DFT results

| formula | method | E above hull [meV atom⁻¹] | atomization energy per atom [eV per atom] | ρ [g/cm3] |
|---|---|---|---|---|
| B7FO13Zn3 boracite | r2SCAN meta-GGA | 0.0 | 5.98 | 3.79 |